Calculated properties

Q: What does DFT (PBE) give for ScIn2AlN4 [Fmmm] (remark: doubtful)?
A: The hole mass (harmonic mean over directions) is 0.689 m_e.

Q: What does PBE+D3(BJ) give for LuLiH2F2 [R3m] (remark: doubtful)?
A: The hole mass (harmonic mean over directions) is 2.132 m_e.

Q: What does DFT-LDA give for α-germanium(II) telluride?
A: The hole mass (harmonic mean over directions) is 0.148 m_e.
Experimentally, it has a hole mass of 0.3 m_e (2e+20 carriers per cm³, density-of-states).

Task: estimate the DFT (PBE) result for LaGaSc2O6 [R3].
Answer: hole mass (harmonic mean over directions) 1.833 m_e

Task: estimate the WC result for Li2HCl [P4/mbm].
Answer: hole mass (harmonic mean over directions) 0.712 m_e

Task: estimate the DFT (PBE) result for AlNO4 [P63mc] (remark: doubtful).
Answer: hole mass (harmonic mean over directions) 1.764 m_e

Q: What does DFT (r2SCAN) give for In2Al4Sb3As3 [Cm] (remark: doubtful)?
A: The hole mass (harmonic mean over directions) is 0.358 m_e.

Task: estimate the PBE+D3(BJ) result for Zn5SSe4 [R3m] (+0.5% (0001) biaxial strain).
Answer: hole mass (harmonic mean over directions) 0.268 m_e

Q: What does DFT (r2SCAN) give for GeSi15 [Amm2]?
A: The hole mass (harmonic mean over directions) is 0.213 m_e.

Q: What does AM05 give for tetragonal perovskite lead(II) titanate (at 8 GPa) (remark: doubtful)?
A: The hole mass (harmonic mean over directions) is 0.407 m_e.

Task: estimate the DFT (r2SCAN) result for SnSi9 [I-4].
Answer: hole mass (harmonic mean over directions) 0.212 m_e

Task: estimate the DFT (PBE) result for Si2P2O [Cmc21].
Answer: hole mass (harmonic mean over directions) 0.844 m_e

Task: estimate the DFT (PBE) result for Hf3ZrO8 [Pmm2] (remark: doubtful).
Answer: hole mass (harmonic mean over directions) 1.216 m_e

Task: estimate the MS2 result for Ca2SnGeF8 [P4mm] (remark: doubtful).
Answer: hole mass (harmonic mean over directions) 4.101 m_e

Q: What does PBE+U give for K2AgFeF6 [Fm-3m] (+2% uniaxial strain along [111]) (remark: not the ground state; doubtful)?
A: The hole mass (harmonic mean over directions) is 1.714 m_e.

Task: estimate the rev-vdW-DF2 result for WCr3O12 [Pm].
Answer: hole mass (harmonic mean over directions) 2.085 m_e

Q: What does DFT (r2SCAN) give for alpha-selenium(I) bromide (at 4 GPa)?
A: The hole mass (harmonic mean over directions) is 0.393 m_e.

Task: estimate the mBJ result for cubic aluminium arsenide.
Answer: hole mass (harmonic mean over directions) 0.301 m_e

Task: estimate the DFT (r2SCAN) result for In4P3As [Cm].
Answer: hole mass (harmonic mean over directions) 0.138 m_e

Q: What does DFT-LDA give for GeSi2 [Cm] (+1.5% [001] uniaxial strain)?
A: The hole mass (harmonic mean over directions) is 0.167 m_e.

Q: What does DFT (PBE) give for InAl3P2As2 [R3m] (-2.25% (0001) biaxial strain)?
A: The hole mass (harmonic mean over directions) is 0.293 m_e.

Q: What does DFT (r2SCAN) give for InAlSb2 [P3m1] (-1.5% (0001) biaxial strain)?
A: The hole mass (harmonic mean over directions) is 0.152 m_e.

Q: What does DFT (PBEsol) give for NiCO3 [R-3c] (+2% uniaxial strain along [11-20], other dimensions held) (remark: doubtful)?
A: The hole mass (harmonic mean over directions) is 2.972 m_e.

Task: estimate the DFT (PBEsol) result for Cd3MgSn2O8 [Pm] (-1% (100) biaxial strain) (remark: doubtful).
Answer: hole mass (harmonic mean over directions) 2.715 m_e